Calculated properties

With DFT (LDA), we obtain for WC-type MoN in P6̄m2 a density of states N(E) averaged over approximately E_F ± 0.2 eV of 0.524 states/eV per atom, an average electron speed at the Fermi level of 6.434 10⁵ m/s and a total energy with respect to the P63mc structure of 101.0 meV/atom. With DFT-PBEsol, we obtain for Pt₄SiGe in P6̄m2 a density of states N(E) averaged over approximately E_F ± 0.2 eV of 0.464 states/eV per atom. Calculations on TiSi2C2Sn in P3m1 with DFT (LDA) yield a density of states N(E) averaged over approximately E_F ± 0.2 eV of 0.491 states/eV per atom. Calculations on Au4Zn in R-3m (+2.4% biaxial strain in the (0001) plane, other dimensions held) with DFT-PBE (remark: doubtful) yield a density of states N(E) averaged over approximately E_F ± 0.2 eV of 0.323 states/eV per atom and an E_strain of 15.91 meV/atom. With DFT-PBE, we obtain for TiNbO4 in R-3m (on the lattice of HfNbO4) a density of states N(E) averaged over approximately E_F ± 0.2 eV of 0.737 states/eV per atom, a degree of spin polarisation around E_F of 98.66 % and a largest atomic spin magnetic moment of 0.518 μ_B. With WC, we obtain for HfTiN₂ in P6̄m2 a density of states N(E) averaged over approximately E_F ± 0.2 eV of 0.615 states/eV per atom, an average electron speed at the Fermi level of 2.917 10⁵ m/s, a degree of spin polarisation around E_F of 13.93 % and a largest atomic spin magnetic moment of 0.483 μ_B. With LDA (VWN)+SOC, we obtain for a sheet of TiSe2 (+1% biaxial strain in its plane) a density of states N(E) averaged over approximately E_F ± 0.2 eV of 0.268 states/eV per atom. With PW91, we obtain for VTiCN in P4/mmm (-1% uniaxial strain along [001]) a density of states N(E) averaged over approximately E_F ± 0.2 eV of 0.532 states/eV per atom and an average electron speed at the Fermi level of 4.909 10⁵ m/s.